Calculations on a Sb atom (bonded to 4 Ga at 2.65 to 2.70 Å; 2.0 Å into the GaSb from the interface) in a stack of Al2O3/GaSb(001) stack (Ga-terminated substrate) with r²SCAN ΔSCF on HSE06 geometries (remark: atoms' shifts narrowly missed their lab check; one small model of the interface) yield an antimony 3d binding energy minus its average over the interior of the GaSb of 0.15 eV.
Calculations on the Ga_Si–Sb_Si center in silicon (Si) (charge 0, atom: Sb with 3 Si at 2.55 Å and 1 Ga at 2.60 Å, part of the defect) with PBEsol ΔSCF on r²SCAN geometries (remark: such values missed their lab check, which had only other elements; one k-point can split like atoms by about 0.3 eV) yield a Sb 3d core-level shift with respect to Sb_Si in the +1 charge state of -0.61 eV.
With HSE06 ΔSCF on r²SCAN geometries, we obtain for C on Ge's site next to Sb on Ge's site in diamond-cubic Ge (Fd-3m) (at the measured lattice, charge +1, atom: Sb with 1 C at 2.27 Å and 3 Ge at 2.67 Å, part of the defect) (remark: such values missed their lab check, which had only other elements; one k-point can split like atoms by about 0.3 eV) a Sb 3d core-level shift with respect to Sb_Ge in the +1 charge state of 0.31 eV.
With HSE06 ΔSCF on r²SCAN geometries, we obtain for the Sb_Hf defect in ordered Hf0.5Zr0.5O2 (Pc, No. 7) (polar orthorhombic phase, Hf and Zr in alternate (001) planes, charge -1, atom: Sb with 7 O at 2.07 to 2.63 Å, part of the defect) (remark: such values missed their lab check, which had only other elements) a Sb 3d core-level shift with respect to Sb_Hf in the +1 charge state of -1.82 eV.